HfMoO4 (C2/m, No. 12), temperature: 600
functional: Boltzmann equation in r²SCAN
mean relative phonon linewidth at 600 K (BTE, r2SCAN): 4.40 %
ratio of coherence conductivity κc to total lattice thermal conductivity κL at 600 K (BTE with the r2SCAN functional): 17.00 %

CaY2O4 (Pnma, No. 62), temperature: 600
functional: Boltzmann equation in r²SCAN
mean relative phonon linewidth at 600 K (BTE, r2SCAN): 8.53 %